Computed values

O diffusion along the Si³⁺-Si³⁺-O path at the Si(001)/SiO<sub>2</sub> interface (model B, entry 68, Si-Si distance 2.26 Å, Si-O-Si angle 167°)
functional: PET-MAD (a learned potential)
net energy change on hopping: 5.36 eV
diffusion barrier: 5.70 eV

B diffusion step along O-Si⁴⁺-O (site 58, θ(Si-O-Si) = 127°, 158°) in an amorphous SiO<sub>2</sub> network with a V<sub>O</sub> defect
functional: PET-MAD (a learned potential)
net energy change on hopping: 0.746 eV
diffusion barrier: 1.79 eV